Calculations on Si$_2$Cl$_6$ adsorbed on clean Si(100)-(2×2), primitive cell, buckled dimers (coverage 0.85 per nm², reacted: split into Si2Cl5 (on Si) and Cl (on Si), 1 Si-Cl bond opened) with ωB97M-V//r2SCAN+rVV10 (remark: the same calculation in r2SCAN+rVV10 missed its lab check; other products may be lower) yield a reactive chemisorption energy, gas-phase reference (negative = exothermic) of -3.05 eV.